Computed values

DFT-PBEsol predicts that I substituting for Te in Mg3HgTe4 (P-43m) (1 in 16) has a calculated largest energy gap near the Fermi level of 1.155 eV and a calculated highest occupied to lowest unoccupied eigenvalue gap of 0.000 eV.